Simulation summary

We ran r2SCAN+rVV10 on Ag$_3$InHfTe$_4$ in No. 215 and found that its effective mass of electrons is 0.66 m_e.
We ran r2SCAN+rVV10 on Se$_2$S in No. 4 and found that its effective mass of electrons is 0.63 m_e.
We ran r2SCAN+U+rVV10 on KPbCrCl6 in P312 and found that its effective mass of electrons is 10.00 m_e.
We ran DFT (r2SCAN) on PbPu(AsO4)2 in C2/m and found that its effective mass of electrons is 5.10 m_e.